[GGA-PBEsol] La2AuAgAl6 (space group Cmm2), In substituting for Al (next to 1 Ag and 4 Al), 1 in 18: substitution energy = 0.21 eV
[r²SCAN] Ru4GeSi3 (space group R3, No. 146): lattice constant a = 6.685 Å, lattice constant c = 8.292 Å
[PET-OMat-S (machine-learned potential)] TaW intermetallic (space group P2/m, No. 10), (010) facet, 20.4 Å film: surface energy = 2.69 J/m2
[GGA-PBEsol] hafnium zirconium nitride Hf4ZrN5 (space group R-3m, No. 166): density of states within about 0.4 eV of the Fermi level = 0.307 states/eV per atom
[GGA-PBEsol] AuCuAl4 intermetallic (space group Cccm, No. 66), neutral vacancy on the Au sublattice, 36-atom cell: density of states within about 0.4 eV of the Fermi level = 0.367 states/eV per atom
[GGA-PBEsol] Au5Ag intermetallic, thin film exposing the (100) face, about 14 Å thick ({111} on the underlying cubic axes), with Pt for the outermost Au (remark: doubtful): density of states within about 0.2 eV of the Fermi level = 0.567 states/eV per atom
[GGA-PBEsol] strontium calcium hydride SrCaH4, thin film exposing the (010) face, about 14 Å thick (on the ordered crystal's own axes): lattice constant a = 3.676 Å, lattice constant b = 6.023 Å, height between the outermost atoms = 12.37 Å
[HSE] Pb3S2Se (space group P-1, No. 2), neutral Se-on-S antisite (site 3 of 3), 36-atom cell: computed widest gap near the Fermi level = 0.851 eV, computed gap between filled and empty levels = 0.851 eV
[GGA-PBE] WZ aluminium arsenide, neutral Al self-interstitial, 36-atom cell, As-rich (remark: doubtful: it includes the strain energy of another functional's geometry): defect formation energy = 4.08 eV
[HSE06@PBE] CdZnO2 (space group P3m1), (11-20) surface, 6.9 Å film: computed smallest direct gap = 2.217 eV
[HSE] Cd3ZnS2Se2 (space group P1, No. 1), neutral vacancy on the Zn sublattice, 32-atom cell: computed widest gap near the Fermi level = 1.623 eV, computed gap between filled and empty levels = 0.000 eV, largest spin moment on one atom = 0.302 μB
[r²SCAN] NaGeTaO5 (space group C2/c, No. 15) (remark: doubtful: it includes the strain energy of another functional's geometry): energy of formation = -2.52 eV/atom
[SevenNet-0 (machine-learned potential)] InGaPSb (space group P222_1, No. 17), neutral In-on-Sb antisite, 32-atom cell, from the pure elements: defect formation energy = 0.75 eV
[GGA-PBEsol] CuO (space group P42/mmc): lattice constant a = 2.898 Å, lattice constant c = 5.101 Å, density = 6.167 g/cm³, mean distance to the nearest neighbour = 1.930 Å, shortest distance between two atoms = 1.930 Å; vs expt.: CuO (monoclinic, C2/c): density 6.45 g/cm³ (293 K)
[r2SCAN+rVV10] Mo4SSe7 (space group P3m1, No. 156): lattice constant a = 3.288 Å, lattice constant c = 26.02 Å
[SevenNet-0 (machine-learned potential)] Ga3Al2AsSb4 (space group Cm, No. 8): lowest optical phonon at the zone centre (negative if imaginary) = 51.34 cm⁻¹